DFT results

Formula  Symmetry  Case  Method  Remark  Result  observed
tetragonal Pt2TaMg  P4/mmm  -  DFT (PBEsol)  -  density of states within about 0.2 eV of the Fermi energy 0.364 states/eV per atom; average Fermi velocity 6.647 10⁵ m/s; Hill shear modulus 95.06 GPa; E_VRH 241.8 GPa; unscreened plasma energy averaged over polarisation directions 5.767 eV; ħω_p,ab 5.597 eV  -
rhombohedral AlGa2BP4  R3m  -1.5% biaxial strain in the (11-20) plane  DFT (r2SCAN)  -  cell volume per atom 17.8 Å³/atom  -
orthorhombic TiZn2Se2S2  Fmm2  -  DFT (PBEsol)  -  elastic Debye temperature θ_D 242.3 K; harmonic average of the effective mass of holes over crystal directions 0.693 m₀  -
rhombohedral AlCdSbS  R3m  -  DFT (PBEsol)  -  elastic stiffness coefficient c33 100.7 GPa; elastic stiffness coefficient c44 19.76 GPa; ν_VRH 0.312; longitudinal acoustic velocity (polycrystalline average) 4.363 km s⁻¹; transverse sound velocity v_t of the polycrystalline aggregate 2.280 km s⁻¹; elastic Debye temperature θ_D 253.3 K  -
tetragonal Ga2Ni2La  I4/mmm  on the lattice of LaAg2Ga2  hybrid DFT (HSE06)  -  min. optical phonon freq. at Γ (imag. as negative) -30.10 1/cm  -
SiO2  P6322  +2.4% uniaxial strain along [0001]  PET-OMAD-S (machine-learned potential)  -  min. optical phonon freq. at Γ (imag. as negative) 39.22 1/cm  -
orthorhombic MoVTi2Si4  Pmm2  -  DFT (PBEsol)  -  density of states within about 0.2 eV of the Fermi energy 0.564 states/eV per atom  -
trigonal ordered In0.25Ga0.75Sb0.75As0.25  P3m1  -  BEEF-vdW  -  density of states within about 0.2 eV of the Fermi energy 0.069 states/eV per atom  -
rhombohedral B5P3AsSb  R3m  -  DFT (PBEsol)  -  E_form -0.10 eV atom⁻¹  -
tetragonal SnIn2MgN4  I-42m  -  DFT (PBEsol)  -  theoretical band gap 0.30 eV  -
cubic SnBa3Te4  Pm-3m  -  DFT (LDA)  doubtful: the cell and its end members may not have kept one structure  mixing enthalpy with respect to Fm-3m SnTe and Fm-3m BaTe 70.08 meV per atom  -
L21 InAu2Zr  -  -  DFT (PBEsol)  without LO-TO splitting  ω_max(Γ) 135 1/cm  -
hexagonal Al5CuRu4  P-6m2  -  DFT (PBEsol)  -  min. optical phonon freq. at Γ (imag. as negative) 58.63 1/cm; ab-plane electron-phonon resistivity at room temperature 20.64 μΩ-cm; 300 K lattice-scattering resistivity along c 5.654 μΩ-cm; dimensionless electron–phonon coupling λ_el-ph 0.306; electron MFP at room temperature 9.896 nm  -
triclinic AgCuSrGeS3Se  P1  -  DFT (PBEsol)  -  Hill shear modulus 19.58 GPa; E_VRH 52.12 GPa; frequency of the highest optical mode at Γ in the computed cell 382.5 1/cm; mixing enthalpy with respect to P1 SrAg2GeS3Se and P1 SrCu2GeS3Se 2.352 meV per atom; ν_VRH 0.331; longitudinal acoustic velocity (polycrystalline average) 3.953 km s⁻¹  -
Fe2As2O7  C2/m  -  PBEsol+SOC  -  density of states within about 0.4 eV of the Fermi energy 0.495 states/eV per atom; largest single-site spin moment (m_max) 3.628 μ_B; largest magnitude of the atomic orbital moment μ_L 0.067 μ_B  -
tetragonal Ni4Pd3Co  P4/mmm  -  EAM (force field)  -  K_0 153 GPa  -
orthorhombic PtRuW2  Cmmm  -  hybrid DFT (HSE06)  -  density of states within about 0.2 eV of the Fermi energy 0.398 states/eV per atom; average Fermi velocity 7.124 10⁵ m/s  -
tetragonal Zn3HfCd2  P4/mmm  -  hybrid DFT (HSE06)  -  density of states within about 0.2 eV of the Fermi energy 0.254 states/eV per atom  -
chalcopyrite ZnGeN2  -  +0.5% biaxial strain in the (001) plane  PBE0  -  theoretical band gap 3.63 eV  unstrained ZnGeN2 (Pna21): band gap 3.4 eV (direct)
tetragonal Li2ScSb  P4/mmm  -  hybrid DFT (HSE06)  -  density of states within about 0.2 eV of the Fermi energy 0.191 states/eV per atom; average Fermi velocity 4.598 10⁵ m/s  -
monoclinic ordered In0.75Ga0.25P0.75As0.25  Pm  at 2 GPa  hybrid DFT (HSE06)  -  cell volume per atom 24.3 Å³/atom  -
tetragonal Zn2ScSi  P4/mmm  -  DFT (PBEsol)  -  E_form -0.44 eV atom⁻¹  -
orthorhombic Nb4CN3  Cmm2  -  SCAN+rVV10  doubtful: it includes the strain energy of another functional's geometry  E_form -1.14 eV atom⁻¹  -
MgYIr2In2  P-3m1  -  SevenNet-0 (machine-learned potential)  doubtful: it relaxed to a cell whose proportions differ from the given one's by over 8%  E_form -0.44 eV atom⁻¹  -
trigonal GaZn2Sc3  P-3m1  -1.6% biaxial strain in the (0001) plane  BLYP  -  density of states within about 0.2 eV of the Fermi energy 0.817 states/eV per atom  -
cubic MoMgSrBaO6  F-43m  -  hybrid DFT (HSE06)  doubtful: it includes the strain energy of another functional's geometry  mixing enthalpy with respect to Fm-3m Ba2MgMoO6 and Fm-3m Sr2MgMoO6 6.226 meV per atom  -
pyrite-type TiO2  Pa-3  -  r²SCAN+D3(BJ)-ATM  -  average high-frequency dielectric constant 8.595; directionally averaged long-wavelength refractive index 2.932; optical anisotropy Δn (n_e − n_o) 0.000  TiO2 (phase not stated): refractive index 2.5 (powder), size of the birefringence 0.287 (single crystal); TiO2 (rutile, P42/mnm): electronic permittivity 7.37 (weighted mean over directions)
Mn4Co3Ni  P4/mmm  -  DFT (PBEsol)  -  transverse sound velocity v_t of the polycrystalline aggregate 3.521 km s⁻¹; elastic Debye temperature θ_D 520.8 K  -
SrTaP2O8  C2/m  +2% biaxial strain in the (001) plane, other dimensions held  hybrid DFT (HSE06)  -  theoretical band gap 0.00 eV  -
tetragonal RbF2  I4/mmm  +1% uniaxial strain along [100]  DFT (r2SCAN)  -  density of states within about 0.2 eV of the Fermi energy 1.402 states/eV per atom; average Fermi velocity 1.193 10⁵ m/s; E_strain 0.124 meV per atom; longitudinal stress in uniaxial tension (+) or compression (−) 0.271 GPa  -
orthorhombic VSrNO2  Ima2  -  DFT (r2SCAN)  -  E_form -2.38 eV atom⁻¹  -
tetragonal PdPtFe2  P4/mmm  +2.4% biaxial strain in the (001) plane  BLYP+SOC  -  magnetic moment 1.65 μ_B/atom  -